Calculated properties

Calculations on wurtzite AlSb (space group P63mc) with r2SCAN+rVV10 yield an isochoric specific heat capacity (298 K) of 0.305 J g⁻¹ K⁻¹.

With r2SCAN with spin–orbit coupling, we obtain for electrons in CaZnO2 (space group P3121) a S at carrier concentration 1e+18 cm⁻³ and T = 900 K of -520 μV/K, a S at carrier concentration 1e+19 cm⁻³ and T = 900 K of -324 μV/K and a S at carrier concentration 1e+20 cm⁻³ and T = 900 K of -145 μV/K.

With r2SCAN+rVV10, we obtain for Ba2CaTe3 (space group P-3m1) (at 600 K) a median mean free path (MFP) of heat-conducting phonons of 11 nm, a median phonon group velocity (heat-carrying modes) of 1.6 km s⁻¹ and a median heat-carrier lifetime of 6.4 ps.

Calculations on Yb2O2S (space group P-3m1) (at a temperature of 600 K) with r2SCAN meta-GGA yield a third-order force as a percentage of the second-order force for classical thermal displacements of 23, a percentage share of four-phonon interactions in the scattering of heat-conducting phonons of 11 and a Wigner coherence term as a percentage of total κ_L of 2.

With r2SCAN with spin–orbit coupling, we obtain for electron transport in ordered ZnGeAs0.5P1.5 (space group C2) a peak thermoelectric power factor per relaxation time at room temperature of 21 ×10¹⁰ W/(m K² s), a peak thermoelectric power factor per relaxation time at 600 K of 70 ×10¹⁰ W/(m K² s) and a peak thermoelectric power factor per relaxation time at 900 K of 120 ×10¹⁰ W/(m K² s).

With r2SCAN+rVV10, we obtain for ThSe2 (space group Pnma) (remark: without LO-TO splitting) a highest optical phonon frequency at Γ of 204 1/cm.

With r2SCAN meta-GGA, we obtain for CaAgVO4 (space group Pnma) a square root of the per-axis mean-square displacement (MSD) of Ag at 0 K of 0.053 Å, a square root of the per-axis mean-square displacement (MSD) of Ca at 0 K of 0.050 Å, a square root of the per-axis mean-square displacement (MSD) of V at 0 K of 0.039 Å and a square root of the per-axis mean-square displacement (MSD) of O at 0 K of 0.064 Å.

With r2SCAN meta-GGA, we obtain for ZnBeSe2 (space group Pmc21) a refractive index n_a (E ∥ a) of 2.417, a refractive index for polarisation parallel to the b-axis of 2.440 and a refractive index n_c (E ∥ c) of 2.456.